Simulation summary

With HSE06 hybrid DFT, we obtain for EuCuGe₃ (I4mm, #107) an average volume per atom of 19.8 Å3/atom. With PET-OMat-S (machine-learned potential), we obtain for Lu₂Ti₂O₇ (C2/m, #12) (+3% [001] uniaxial strain) an average volume per atom of 14.5 Å3/atom.